When Cs₉PTe₃ in Pm-3m is calculated with G0W0 with spin-orbit coupling, the calculated band gap Eg is 1.6 eV.